First-principles data

Formula  Case  Method  Remark  Principal ⁹¹Zr hyperfine value (smallest in size) [MHz]  Principal ⁹¹Zr hyperfine value (middle in size) [MHz]  Principal ⁹¹Zr hyperfine value (largest in size) [MHz]
m-zirconium dioxide  complex formed by chlorine substituting for oxygen and lanthanum substituting for zirconium (Cl_O–La_Zr), charge +1, spin 1/2, on the O site with 3 Zr at a mean 2.09 Å, about C1 symmetry, nucleus: Zr with 7 O at 2.06 to 2.26 Å, 2.26 Å from the atom with the most spin  HSE06 hybrid DFT  this charge is never the stable one; the isotropic part is numerically unsure by about 3 MHz; the isotropic part lacks core polarization  6.52  6.73  7.72